Computed values

Calculations on In2Te2S3 [C2/m, No. 12] with r²SCAN0 (remark: doubtful: it includes the strain energy of another functional's geometry) yield an energy of mixing from In2Te5 and In2S5 in the C2/m structure of -32.99 meV/atom.

With r²SCAN+D3(BJ), we obtain for In2TeS4 [C2/m] (remark: doubtful: the cell and its end members may not have kept one structure) an energy of mixing from In2Te5 and In2S5 in the C2/m structure of -144.5 meV/atom.